crystal  symmetry  functional  volume [A^3/atom]
MoPO4  Cmcm  DFT (r2SCAN)  11.6